First-principles data

* tetragonal Ca<sub>6</sub>GaAl in I4/mmm: DFT-r2SCAN calculated band gap 0.00 eV
* MgCuZn2Se4 in I-42m: SOGGA calculated band gap 0.00 eV
* Ti3MoRh2 in P-3m1, (10-10) surface, 11.3 Å film: GAM calculated band gap 0.00 eV
* AuInSn in F-43m, (110) surface, 11.7 Å film: HSEsol+SOC calculated band gap 0.00 eV